Computed values

At the r2SCAN meta-GGA level, GaSbO4 (space group P2/c) shows a highest Γ-point phonon frequency of the simulation cell of 783.4 cm⁻¹.
At the r2SCAN meta-GGA level, cubic ordered AlSb0.75As0.25 (space group Pm-3m, #221) shows a highest Γ-point phonon frequency of the simulation cell of 233.2 cm⁻¹.
According to PET-OMat-S (machine-learned potential), orthorhombic RuYGeSi2 (space group Fmm2, #42) has a highest Γ-point phonon frequency of the simulation cell of 444.7 cm⁻¹.
According to r2SCAN meta-GGA, trigonal Zn2BeSeS2 (space group P3m1, #156) has a highest Γ-point phonon frequency of the simulation cell of 538.1 cm⁻¹.